Simulation summary

1. O3-type sodium thiochromite: PBE largest atomic moment 2.67 μB, magnetisation 0.00 T, lead of parallel spins over the best other order -5 meV per magnetic atom; vs measured: ordered moment 2.48 μB (for Cr, powder neutron diffraction)
2. Cs₂TlNbTe₄ in Fddd, No. 70: HSE06 computed least direct gap 2.23 eV, computed band gap with spin-orbit coupling 2.18 eV